Within r2SCAN + Landauer transport, the bcc Mo(110) / D513 Ni2Al3(11-20) junction (bottom-to-top order, 9:2 surface-cell match, maximum strain 1.9%, 12° twist between close-packed rows of successive crystals) (remark: this method missed its lab check on sharp joins of pure metals; an idealized interface) is found to have a specific resistance of 2.16 fΩ m², a mean electron reflection probability (incident from the lower Mo) of 74.5 %, a mean electron reflection probability (incident from the upper Ni2Al3) of 50.2 % and a Landauer conductance per area of 0.2880 ×10¹⁵ S/m².
Within LAK + Landauer transport, the MnP-type NiSi(010) / about 10 Å of melt-quenched TiN / MnP-type NiSi(010) junction (most stable of 3 small samples, stacking sequence given bottom to top, close-packed rows aligned) (remark: the same calculation in r2SCAN missed its lab check on sharp joins of pure metals; a learned potential made the glass) is found to have a specific resistance of 6.32 fΩ m², a mean electron reflection probability of 78.0 % and a Landauer conductance per area of 0.1235 ×10¹⁵ S/m².